Q: What does PBEsol give for a (110)-oriented surface of tetragonal AgCuAl$_{3}$ (#107) (4.0 Å slab) (remark: doubtful)?
A: The density of states within about 0.2 eV of the Fermi level is 0.470 states/eV per atom.